First-principles data

We ran rev-vdW-DF2 on the band of the bend of OH bonded to Si (mixed with the Si-O stretch of OH bonded to Si; the lower in wavenumber of 2 such; one mode per cell) at the reacting site before the step O-HfCl3* + tBuOH → O-HfCl2(OtBu)* + HCl (earlier: HfCl4 binds at O-H and loses Cl as HCl) on (101)-oriented alpha-cristobalite SiO₂ with 4.9 Q3 Si-OH surface sites per nm² (slab model with a cell area of 1.6 nm²) (remark: such values missed their lab check in r2SCAN+rVV10) and found that its harmonic wavenumber is 858 cm-1.